First-principles data

Cu$_3$PTe$_4$ (P$\bar{4}$3m) / MACE-MPA-0 (machine-learned potential) / longitudinal speed of sound in a polycrystal: 3.310 km/s / transverse speed of sound in a polycrystal: 1.534 km/s / elastic Debye temperature: 172.9 K